{"compound": "low-density a-InGaZnO4 model with ρ = 5.53 g·cm⁻³", "system": "O atom (bonded to 1 In, 1 Ga and 1 Zn; 3.50 Å from the defect) at an O vacancy holding two H (charge 0; as two H on metals; the missing O was bonded to 4 In; nearest metals In at 2.1 Å, In at 2.3 Å, In at 2.3 Å, In at 2.5 Å and Zn at 3.5 Å)", "method": "r²SCAN", "remark": "not checked against measurements; a learned potential made the glass; the structure isn't a minimum in HSE06; with the core hole its sign may differ", "initial-state O 1s binding-energy shift (relative to its element's mean in the defect-free film) [eV]": -0.14, "initial-state O 1s binding-energy shift (relative to the same atom without the defect) [eV]": -0.11}